Calculated properties

(110) facet of ZnF$_{2}$, ligand transfer F* + NbCl5 → Cl* + NbFCl4, which hands Cl to a top Zn atom (originally bonded to 5 F), 1.65 nm^2 surface supercell / r²SCAN+rVV10 (remark: the product has a lower form) / bond length of the newly formed Cl–Zn bond in the product state 2.33 Å